Calculated properties

compound & space group & system & functional & remark & result \\
\hline
tantalum hemicarbide (Ta2C) & P-3m1, no. 164 & Fe dissolved, chemical-potential range limited by precipitation of the pure elements or by vacancies forming spontaneously, without other compounds as competing phases & RPBE on r2SCAN geometries & the same calculation in r2SCAN missed its lab check & activation energy for Ta-vacancy-mediated diffusion at equilibrium under Ta-rich conditions, referenced to the most stable site 7.48 eV; equilibrium activation energy Q for diffusion via Ta vacancies in the C-rich limit, measured from its lowest-energy site 6.49 eV \\
TaC & Fm-3m & dissolved Na, rich limits set by the pure elements or spontaneous vacancies, ignoring other compounds & r2SCAN meta-GGA & this method missed its lab check & activation energy for Ta-vacancy-mediated diffusion at equilibrium under Ta-rich conditions, referenced to the most stable site 8.07 eV; equilibrium activation energy Q for diffusion via Ta vacancies in the C-rich limit, measured from its lowest-energy site 7.44 eV \\
tantalum nitride (TaN) & P-62m, no. 189 & Cu dissolved, chemical-potential range limited by precipitation of the pure elements or by vacancies forming spontaneously, without other compounds as competing phases & r2SCAN meta-GGA & this method missed its lab check; may not be converged with the cell's size; this route is in doubt & activation energy for Ta-vacancy-mediated diffusion at equilibrium under Ta-rich conditions, referenced to the most stable site 6.62 eV; equilibrium activation energy Q for diffusion via Ta vacancies in the N-rich limit, measured from its lowest-energy site 3.92 eV \\